First-principles data

We ran r2SCAN on a V_{Cd}⁰ center in Eu-Pd-Cd compound EuPdCd in Pnma (Cd-rich) and found that its defect formation energy is 1.49 eV.
When a V_{S}⁰ center in In2S2Te in I41md (S-rich) is calculated with r2SCAN+rVV10, the defect formation energy is 2.02 eV.
We ran r2SCAN+rVV10 on a neutral Zn vacancy in ZnSiSb2 in I-42d (Zn-rich) and found that its defect formation energy is 1.33 eV.
When a V_{O}⁰ center in KO13P4Ta in P212121 (site 4a at 0.15 0.94 0.09, O-rich) is calculated with r2SCAN, the defect formation energy is 3.56 eV.
We ran r2SCAN+U on a V_{Se}⁰ center in ferric selenite (Fe2(SeO3)3) in P63/m (Se-rich) and found that its defect formation energy is 5.13 eV.
When a Va_{V}⁰ center in titanium vanadium nitride (TiV3N4) in Pm-3m (V-rich) is calculated with r2SCAN, the defect formation energy is 1.97 eV.
When a V_{Pt}⁰ center in Sc-Pt-Cu-Al compound Sc4PtCu2Al in R-3m (Pt-rich) is calculated with r2SCAN, the defect formation energy is 3.50 eV.
When a V_{Ga}⁰ center in ordered Ga0.25Al0.75N in P-43m (Ga-rich) is calculated with r2SCAN, the defect formation energy is 7.41 eV.